- Pd$_8$Si$_2$P (C2/m): r2SCAN heat of formation -0.58 eV/atom
- HfZrTiNi$_3$PdAs$_4$ (Pm): r2SCAN heat of formation -0.80 eV/atom
- Fe$_7$GaN$_2$ (iron gallium nitride) (Fm$\bar{3}$m): r2SCAN heat of formation -0.06 eV/atom
- La-Pt-Ga-Al compound LaPt$_2$GaAl (P4/nmm): r2SCAN heat of formation -1.14 eV/atom
- monoclinic KGaP2S7 (C2, No. 5): r2SCAN heat of formation -0.61 eV/atom
- C$_{13}$H$_{21}$NO$_3$ (P2$_1$): r2SCAN+rVV10 heat of formation -0.27 eV/atom
- Nb-V-W compound Nb$_4$VW$_3$ (Pmmm): r2SCAN heat of formation -0.02 eV/atom
- NaMg2IO6 (Pnnm): r2SCAN heat of formation -1.74 eV/atom
- YNb2Ru3 (P4/mmm): r2SCAN heat of formation -0.35 eV/atom
- BaAl2TeO6 (C2/c): r2SCAN heat of formation -2.61 eV/atom
- Sc-Co-Rh compound Sc$_2$Co$_3$Rh (P6$_3$/mmc): r2SCAN heat of formation -0.43 eV/atom
- Ru$_6$Ga$_5$Ge (ruthenium gallium germanide) (Cmmm): r2SCAN heat of formation -0.32 eV/atom
- Ca-Cu-Zn compound Ca$_2$Cu$_3$Zn$_2$ (C2/m): r2SCAN heat of formation -0.16 eV/atom
- Rb$_3$KCdCl$_6$ (rubidium potassium cadmium chloride) (R$\bar{3}$c): r2SCAN+rVV10 heat of formation -2.10 eV/atom
- Zn-Al compound Zn$_5$Al$_4$ (I4/mmm): r2SCAN heat of formation 0.05 eV/atom
- Cs$_3$TlMn$_2$I$_8$ (cesium thallium manganese iodide) (P$\bar{3}$m1): r2SCAN+U+rVV10 heat of formation -1.19 eV/atom